Formula; Space group; System; Method; Result
SrCdZnAs₂; P3m1; (0001)-plane biaxial strain: +3%, cell clamped out of plane; SevenNet-l3i5 (machine-learned potential); wavenumber of the lowest-lying optical phonon at the Brillouin zone centre (negative if imaginary) 56.30 cm-1
ScYAl₂N₄; P2/m; -; DFT (PBEsol); average distance from the Y site to its 6 nearest neighbors 2.297 Å